First-principles data

| Crystal | Symmetry | System | Functional | Remark | Fermi contact term for ⁶⁹Ga [MHz] | Anisotropic part (A∥ − a_iso)/2 of the ⁶⁹Ga hyperfine interaction [MHz] |
|---|---|---|---|---|---|---|
| zincblende GaAs | - | O_As-Se_As complex, charge +1, spin 1/2, about Cs symmetry, nucleus: Ga with 4 As at 2.44 to 2.46 Å, 4.09 Å from the atom with the most spin, mean of 2 alike | DD-PBE0 on HSE06 geometries | this charge is never the stable one; the isotropic part lacks core polarization | 89.3 | 6.19 |
| wurtzite GaN | P6₃mc, hexagonal | point defect Cr_Ga, charge -1, spin 2, about C3v symmetry, nucleus: Ga with 4 N at 1.91 to 1.96 Å, 3.19 Å from the atom with the most spin, mean of 3 alike | r²SCAN on HSE06 geometries | the isotropic part lacks core polarization; in a test radical the isotropic part was over 25% off the all-electron value | 9.34 | 0.58 |
| beta-Ga₂O₃ | C2/m, monoclinic | Fe_Ga-Li_Ga complex, charge -1, spin 2, on the Ga site with 4 O at a mean 1.84 Å and the Ga site with 6 O at a mean 2.00 Å, about C1 symmetry, nucleus: Ga with 6 O at 1.93 to 2.07 Å, 3.03 Å from the atom with the most spin | DD-PBE0 on HSE06 geometries | the isotropic part lacks core polarization | 14.3 | 1.36 |